Calculated properties

NaTaN2 (R-3m) was studied in DFT-r2SCAN, where its SOC-corrected cohesive energy equals 5.65 eV atom⁻¹.
Within DFT-r2SCAN, Hf3N4 (Fd-3m) is found to have a SOC-corrected cohesive energy of 7.17 eV atom⁻¹.
Within DFT-r2SCAN, Mg2Ta2O7 (P-1) is found to have a SOC-corrected cohesive energy of 6.56 eV atom⁻¹.
Within DFT-r2SCAN, Li2HfO3 (C2/c) is found to have a SOC-corrected cohesive energy of 5.96 eV atom⁻¹.
Within DFT-r2SCAN, LiTaO3 (Pnma) is found to have a SOC-corrected cohesive energy of 6.35 eV atom⁻¹.
Within DFT-r2SCAN, Ca3IrO6 (P2_1/c) is found to have a SOC-corrected cohesive energy of 5.34 eV atom⁻¹.
Within DFT-r2SCAN, HfSi2O6 (C2/c) is found to have a SOC-corrected cohesive energy of 6.85 eV atom⁻¹.
Within DFT-r2SCAN, CaIrO3 (Pnma) is found to have a SOC-corrected cohesive energy of 5.29 eV atom⁻¹.
Within DFT-r2SCAN, calciotantite (CaTa4O11) is found to have a SOC-corrected cohesive energy of 7.17 eV atom⁻¹.
Al2HfO5 (Cmcm) was studied in DFT-r2SCAN, where its SOC-corrected cohesive energy equals 6.82 eV atom⁻¹.
WO3 (Pnma) was studied in DFT-r2SCAN, where its SOC-corrected cohesive energy equals 6.29 eV atom⁻¹. Experimentally, WO3 (P21/c) has a cohesive energy of 6.3217 eV per atom (atomisation enthalpy at 298 K).